{"formula": "SrSe(100) (Fm-3m)/SiO2(110) (I-42d) interface, coincidence cell 2", "xc": "r2SCAN+rVV10 with HSE06 band edges", "valence offset (film less substrate) [eV]": 3.04, "conduction offset (film less substrate) [eV]": -1.84}